Formula	System	Theory	Remark	Adsorption energy, defined as E(adsorbate/surface) − E(surface) − E(free adsorbate) [eV]
pyridine adsorbed on amorphous SiO2 with 4.1 OH per nm²	molecularly adsorbed at 0.69 per nm²	RPA+rSE@PBEsol//r2SCAN+rVV10	the same calculation in CCSD(T)-corrected RPA+rSE missed its lab check; one small patch, and a learned potential made the glass; the surface is metastable, as it has a lower form	-1.13